{"compound": "wurtzite AlN", "space_group": "P63mc", "system": "Al-site K, charge +1, spin 3/2, about C3v symmetry, nucleus: K with 5 N at 2.33 to 2.92 Å, part of the defect, 2.33 Å from the atom with the most spin", "method": "DD-PBE0 on HSE06 geometries", "remark": "a state with opposed spins is lower; the ground state is unsure", "quadrupole coupling constant CQ of ³⁹K [MHz]": -6.61, "Voronoi atomic spin population ρ [electrons]": 0.133}